{"compound": "RbTl₂ZnCl₅", "space_group": "I4/mcm", "method": "r2SCAN+rVV10", "principal component of the electric field gradient at the zinc site [×10²¹ V/m²]": -1.12, "zinc electric field gradient (EFG) asymmetry parameter": 0.00, "Zn quadrupolar coupling magnitude [MHz]": 3.31, "highest-frequency Zn NQR line [MHz]": 0.993}
{"compound": "Mo₂Pd₆Pt", "space_group": "C2/m", "method": "DFT-r2SCAN", "principal component of the electric field gradient at the molybdenum site [×10²¹ V/m²]": -3.56, "molybdenum electric field gradient (EFG) asymmetry parameter": 0.73, "Mo quadrupolar coupling magnitude [MHz]": 1.89, "highest-frequency Mo NQR line [MHz]": 0.523}